We ran r²SCAN+rVV10 on Rb2CuFeCl6 [Fm-3m, cubic] and found that its computed band gap is 0.4 eV.
When Cs3LiSn4 [P-4m2, tetragonal] is calculated with r2SCAN, the computed band gap is 0.6 eV.
When Li2SnTe2 [P-3m1, trigonal] is calculated with HSE06, the computed band gap is 1.1 eV.
We ran r²SCAN+rVV10 on MgAgAs-type LuPtSb and found that its computed band gap is 0.2 eV.
We ran r2SCAN on Na2CrNbO4 [P63/mmc] and found that its computed band gap is 1.5 eV.
When Rb2SrSnTe4 [I-42m, tetragonal] is calculated with HSE06, the computed band gap is 1.9 eV.
When Fe2NiAl [F-43m] is calculated with r2SCAN, the computed band gap is 0.0 eV.
When Hg3(BO3)2 [R-3c, rhombohedral] is calculated with PBE0, the computed band gap is 5.2 eV.
We ran r²SCAN+U on Rb2MgCoF6 [P4/mmm, tetragonal] and found that its computed band gap is 4.0 eV.
We ran an optimally tuned hybrid with spin-orbit coupling on Ba2AsI [R-3m, rhombohedral] and found that its computed band gap is 2.2 eV.
When Ca3AsHCl2 [P4/mmm, tetragonal] is calculated with DD-RSH-CAM with spin-orbit coupling, the computed band gap is 3.8 eV.
We ran HSEsol on Cs2PdBr5 [P4/mmm, tetragonal] and found that its computed band gap is 1.4 eV.